r2SCAN+rVV10 on rev-vdW-DF2 geometries gives an ordered monolayer of the carboxylic acid C13H23F3O2 (R-COOH → RCOO* + ½ H2, R = 12,12,12-trifluorododecyl) on pristine Ni(111) (grafting density 4.81 molecules/nm², 1 per simulation cell) (remark: not checked against measurements; uncertain by about 0.2 μB) an adsorbate-induced shift in the spin moment of the FM slab of 0.0 μB per molecule. BEEF-vdW on rev-vdW-DF2 geometries predicts that an ordered monolayer of the alcohol C18H38O (R-OH → RO* + ½ H2, R = octadecyl) on pristine Co(0001) (grafting density 4.76 molecules/nm², 1 per simulation cell) (remark: not checked against measurements; uncertain by about 0.2 μB) has an adsorbate-induced shift in the spin moment of the FM slab of 0.1 μB per molecule.